DFT results

r2SCAN meta-GGA run on magnesium orthogermanate (#227), In_Ge, 1/8 substitution finished: lattice constant a = 8.308 Å, ⟨d_NN⟩ (dopant site, 4-fold coordination) = 2.035 Å, relative change in volume per atom = 2.208 %
r2SCAN meta-GGA run on Ag2 Pt3 (#164) finished: lattice constant a = 2.768 Å, unit-cell edge length c = 11.97 Å